Crystal & Space group & System & Functional & Remark & Result \\
\hline
β-Si3N4 & - & carbon-phosphorus pair (CSi–PSi), charge 0, C1 symmetry & HSE06 at r2SCAN's lattice & - & d_min(P–N) at the defect 1.538 Å; average distance between the defect C atom and 3 neighboring N atoms 1.452 Å \\
Si-doped monoclinic ZrO2 (P21/c) with 6.25% of cation sites substituted & - & clamped to the polar phase's (001) plane at +2% biaxial strain, in its own lowest orientation, one quasi-random Zr30Si2O64 cell & DFT (LDA) & not checked against measurements & mean static dielectric constant at fixed strain 18.8; clamped static ε⊥ with the long axis and the twofold axis in-plane 20.7; mean optical dielectric constant 5.17; lowest principal static dielectric constant at constant strain 16.5; intermediate principal static dielectric constant at constant strain 19.2; largest principal static dielectric constant at fixed strain 20.8 \\
HfO2(-111) (monoclinic, hydroxylated, terminal OH 2.3/nm², bridging OH 2.3/nm²) & - & band of the Hf-O stretch of OH bonded to Hf (one mode per cell) at the reacting site before the step O-H* + Hf(OMe)4 → O-Hf(OMe)3* + MeOH, 1.3 nm² cell & rev-vdW-DF2 & such values missed their lab check in r2SCAN+rVV10; less sure, as it couples to atoms that were held & harmonic frequency ω 517 cm^-1 \\
α-quartz SiO2 & P3221 & F on O's site next to F on O's site, charge +1, spin 1/2, about C1 symmetry, nucleus: O with 2 Si at 1.60 to 1.63 Å, 1.6 Å from the atom with the most spin & PBEsol on HSE06 geometries & this charge is never the stable one & ¹⁷O A_iso -48.5 MHz; ¹⁷O axial hyperfine parameter b with A∥ = a + 2b -4.95 MHz; nuclear quadrupole coupling constant of ¹⁷O -5.56 MHz; Voronoi atomic spin population ρ 0.033 electrons \\
one Ni atom on free-standing monolayer h-BN with a single N vacancy & - & where it lands from above, in a periodic sheet of 71 atoms & r2SCAN+rVV10 & - & highest occupied molecular orbital (HOMO) energy with respect to the vacuum on the atom's side of the sheet -3.69 eV; LUMO level, with the atom-side vacuum level as zero -2.51 eV \\
reaction [WO2(OH)2(H2O)2] + Cl⁻ + H⁺ ⇌ [WO2Cl(OH)(H2O)2] + H2O in aqueous solution & - & - & r2SCAN-D4/SMD//B3LYP-D4 with 12 explicit outer waters & not checked against measurements, and ωB97M-V/SMD's mean absolute error on binding constants is 1.8 log units & base-10 logarithm of the equilibrium constant at 25 °C -4.2 \\
H at an interstitial site in amorphous In-Ga-Zn oxide (In:Ga:Zn = 2:1:2 at. ratio) & - & mean over O sites bonded to 2 In + 1 Zn & DFT-r2SCAN & a learned potential made the glass; not checked against measurements & E − ⟨E⟩ over O sites at q = +1 -0.42 eV \\
wurtzite GaN with Sc on 41.7% of the cation sites & - & (0001) film at -2% biaxial strain, one quasi-random Ga28Sc20N48 cell, lowest unconstrained path found for polarization reversal in 48 formula units & DFT (LDA) & not checked against measurements & polarisation switching barrier 77.7 meV per formula unit \\
the gas-phase dissociative ionization e⁻ + GaCpMe2 → GaCpMe⁺ + CH3 + 2 e⁻ & - & - & r2SCAN-D4//ωB97X-D3(BJ) & not checked against measurements & thermodynamic energy threshold E_thr at 0 K 8.37 eV \\
octafluorocyclobutane adsorbed on bare RuAl(110) & - & coverage 1.00 per nm², intact & rev-vdW-DF2 & the same calculation in r2SCAN+rVV10 missed its lab check & binding energy to the surface (negative if bound) -0.28 eV \\
the gas-phase reaction MoOCl4 + cyclo[OSiH2OSiH2OSiH2] → MoO(OSiH2OSiH2OSiH2Cl)Cl3 & - & second reactant: a molecular model of a siloxane ring of three Si; surface modeled: silica & ωB97M-V//ωB97X-D3(BJ) & - & Eckart tunnelling factor κ at 100 °C for the highest TS 1; Eckart tunnelling factor κ at 200 °C for the highest TS 1; Eckart tunnelling factor κ at 300 °C for the highest TS 1; Eckart tunnelling factor κ at 400 °C for the highest TS 1 \\
Si(111) with one H on each top Si atom & - & etch step (*Si)SiBr3 + HF(g) + H2O(g) → *SiH + H2O(g) + SiBr3F(g) (HF breaking the last Si-Si back bond, with H2O as the proton's relay), 1.15 nm² cell & r2SCAN+rVV10 & the saddle covers only a later part of the step & Si-F separation at the saddle point (bond formed in the reaction) 1.62 Å; O-H separation at the saddle point (bond formed in the reaction) 1.00 Å; Si-H separation at the saddle point (bond formed in the reaction) 2.16 Å; F-H separation at the saddle point (bond broken in the reaction) 2.53 Å; O-H separation at the saddle point (bond broken in the reaction) 1.07 Å; Si–Si distance at the saddle point, bond broken by the reaction 3.19 Å \\
V & Im-3m, cubic & bound vacancy–hydrogen pair & PBEsol on rescaled r2SCAN geometries & not checked against measurements; run without spin, though r2SCAN would give the crystal moments & log₁₀ cv for 50% H trapping at 100 °C (cv in vacancies per host atom) -6.1; log₁₀ cv for 50% H trapping at 400 °C (cv in vacancies per host atom) -3.5; log₁₀ cv for 50% H trapping at 800 °C (cv in vacancies per host atom) -2.3 \\
formation of cyclo[CH2CH2CH2CH2CHCH]* and H* from cyclo[CH2CH2CH2CH2CH2CH]* on the Si termination of tetragonal MoSi2(112) & - & - & optB88-vdW//rev-vdW-DF2 & the same calculation in rev-vdW-DF2 missed its lab check & activation barrier relative to the adsorbed reactant 1.80 eV \\
the reaction MoI4* + SiH3* → MoI3* + SiH3I* on Si-terminated Mo3Si(110) & - & - & r2SCAN+rVV10//rev-vdW-DF2 & the same calculation in rev-vdW-DF2 missed its lab check; a lower minimum lies just before the saddle; only an estimate, as no saddle converged & energy barrier measured from the isolated adsorbed reactants 1.15 eV \\
Pt & Fm-3m, cubic & free-standing (111) nanofilm (thickness 1.81 nm), 8 atomic layers, 300 K, current along [1-21] & RPBE on rescaled PBEsol geometries & not checked against measurements & ballistic Landauer conductance per unit width at μ − EF = -0.2 eV 41.0 G₀/nm; ballistic Landauer conductance per unit width at μ − EF = -0.1 eV 43.2 G₀/nm; ballistic Landauer conductance per unit width at μ − EF = +0.1 eV 34.6 G₀/nm; ballistic Landauer conductance per unit width at μ − EF = +0.2 eV 27.7 G₀/nm \\
Ge(100)-(2×1), with one H on each dimer atom & - & Ge2H6 adsorbed, 1.28 nm² cell & transition-state theory on optB88-vdW//r2SCAN+rVV10 & not checked against measurements & log10 of the rate coefficient for molecular desorption in s⁻¹ at 150 °C 11.5; log10 of the rate coefficient for molecular desorption in s⁻¹ at 250 °C 12.3; log10 of the rate coefficient for molecular desorption in s⁻¹ at 350 °C 12.9 \\
clean molybdenum (110) surface & - & inhibitor layer of butylphosphonic acid (bound by BuPO3H2 → PC4H10O3* + ½ H2), 1.54 nm² cell & RPBE//r2SCAN+rVV10 & r2SCAN+rVV10 missed its lab check on layers' densities and losses & saturation coverage θ_sat (filled until no sites remain or further molecules gain over 2.0 eV less than the first) 4.6 molecules per nm² \\
aqueous cleavage of the Si-Br bond of Si(SiH3)3-Br (a cluster model of silicon after a halogen's etch) by water (helped by NH4⁺) & - & 3 further explicit waters, etchant at 1 mol/L, associative path & ωB97M-V/C-PCM//B3LYP-D4 & this method missed its lab check & free energy of activation ΔG_act (25 °C, max. rise from reactants or any prior minimum) 40.8 kJ/mol; log10 k (Eyring, per bond, k in s⁻¹, 25 °C, 1 M etchant) 5.6 \\
Σ37 (743)[-111] symmetric tilt grain boundary in CsCl-type NiAl & - & - & DFT-r2SCAN & a lower structure may exist; may depend on the cell's size & smallest distance between two Al atoms 2.57 Å; minimum Al-Ni distance 2.33 Å; smallest distance between two Ni atoms 2.49 Å \\
substitutional N at the O site in amorphous InGaZnO4 quenched at 3 K/ps & - & at an O site originally bonded to Zn at 1.96 Å, Ga at 2.02 Å, In at 2.19 Å, In at 2.26 Å, Fermi level at the conduction band minimum, against ½N2 and ½O2 & DD-PBE0 & a learned potential made the glass; not checked against measurements, and a related check on crystals missed; one site in one model & E^f (q = +1) 6.01 eV; E^f (q = -1) 3.33 eV \\
gaseous Zr(OMe)⁻ & - & triplet, anion of: methoxozirconium & B2GP-PLYP-D3(BJ)//ωB97X-D3(BJ) & the singlet is spin-contaminated, so the true gap is probably about twice this; spin-contaminated & electronic energy of the singlet state with respect to the triplet state 0.22 eV \\
gaseous FeI2(CO)2⁻ & - & quartet, anion of: dicarbonyldiiodoiron & r2SCAN-D4//ωB97X-D3(BJ) & - & electronic energy difference E(doublet) − E(quartet) 0.02 eV \\
antipolar Pbca HfO2 doped with 12.5 cat.% Si that successively fills adjacent cation planes perpendicular to the b axis of the polar phase & - & stress-free, Hf28Si4O64 cell & HSE06 on r2SCAN+rVV10 geometries & not checked against measurements; the monoclinic phase is strongly distorted & total energy difference with respect to the monoclinic polymorph 153.7 meV per formula unit \\